Simulation summary

crystal, space group, system, theory, DOS near EF (about ±0.2 eV) [states/eV per atom]
ordered Ta₀.₄Nb₀.₆As, C2/m, external pressure of 3 GPa, WC, 0.584